First-principles data

compound & symmetry & functional & BSE-calculated cross-section σ at the first peak of the phosphorus K-edge NEXAFS spectrum [Mb] \\
\hline
Si2PF11 & P3m1 & the Bethe-Salpeter equation for an X-ray absorption spectrum (on r2SCAN's bands) & 1.249 \\